{"compound": "Pb4Sb2S5Te2", "space_group": "R-3m", "system": "-1.6% uniaxial strain along [1-100]", "method": "rev-vdW-DF2", "remark": "doubtful: the gap is so narrow that the bands may be inverted", "electron band mass [mₑ]": 0.09}
{"compound": "orthorhombic WGeSi", "space_group": "Cmcm, No. 63", "method": "PBEsol", "remark": "doubtful", "near-Fermi-level density of states (DOS, window half-width ≈ 0.2 eV) [states/eV per atom]": 0.145}
{"compound": "zinc-blende AlP", "space_group": "F-43m", "method": "PBE", "direction-averaged optical dielectric constant": 8.142, "n_∞ (orientational average)": 2.853, "linear birefringence (e-ray index minus o-ray index)": 0.000, "experiment": "electronic permittivity 7.54, refractive index 3.03 (near the band-gap wavelength)"}
{"compound": "orthorhombic SbB2N3", "space_group": "Cmcm, No. 63", "method": "rev-vdW-DF2", "near-Fermi-level density of states (DOS, window half-width ≈ 0.4 eV) [states/eV per atom]": 0.298}
{"compound": "hexagonal SiO2 (silicon dioxide)", "space_group": "P6_422, No. 181", "system": "uniaxially strained by +0.75% along [1-100]", "method": "PBEsol", "a [Å]": 5.113, "c lattice constant [Å]": 5.545, "density ρ [g/cc]": 2.394, "average distance from each atom to its closest neighbor [Å]": 1.618, "shortest Si nearest-neighbour distance [Å]": 1.617, "longest Si–neighbour distance in the first coordination sphere [Å]": 1.618, "experiment": "unstrained SiO2 (high-quartz, P6222): a = 5.038, c = 5.46 Å; unstrained SiO2 (β-quartz, P6222): density 2533 kg/m³, or 2.533 g/cm³ (high-temperature phase)"}
{"compound": "cubic MgAg2Au", "space_group": "Fm-3m, No. 225", "method": "PET-OMAD-S (machine-learned potential)", "lowest optical phonon frequency at Γ (imaginary shown as negative) [cm^-1]": 110.3}
{"compound": "rhombohedral YAlO3 (yttrium monoaluminate)", "space_group": "R-3c, No. 167", "system": "pressure: 2.5 GPa", "method": "HSEsol", "calculated electronic band gap [eV]": 6.77}
{"compound": "InB2N3", "space_group": "Cmcm", "method": "rev-vdW-DF2", "volume [Å³/atom]": 11.3}